DFT results

crystal, symmetry, case, theory, result
La2CoPtGa4Al8, I4/mmm, -, vdW-DF3-opt1, mean density of states in a window of roughly ±0.4 eV centred on EF 0.281 states/eV per atom
Zn2In2S5, R3m, -1.5% biaxial strain in the (11-20) plane, SevenNet-l3i5+D3(BJ) (machine-learned potential), strain energy 2.701 meV per atom; mean in-plane stress σ∥ (positive = tensile) -1.311 GPa
AgCuZnSiSe4, "I-4, #82", -, r2SCAN, enthalpy of formation -0.45 eV atom⁻¹
Hf3PtS6Se2, P3m1, -, r²SCAN+rVV10, calculated E_gap 0.75 eV
lithium calcium magnesium iodide (Li2CaMgI6), "R3, #146", -, PBEsol+D3(BJ), calculated lowest direct bandgap 3.640 eV
NbMoAlC, P-3m1, -, r2SCAN, enthalpy of formation -0.42 eV atom⁻¹
RuPt3 intermetallic, "P4/nmm, #129", under 10 GPa pressure, HSE06, calculated E_gap 0.00 eV
Al5As2Sb3, R-3m, -2% uniaxial strain along [0001], PET-OMat-S (machine-learned potential), strain energy 2.557 meV per atom; uniaxial stress (tension positive) -1.933 GPa